DFT results

r2SCAN meta-GGA predicts that AgPtPd6 (Fm-3m, cubic) has an atomic volume of 15 Å³/atom.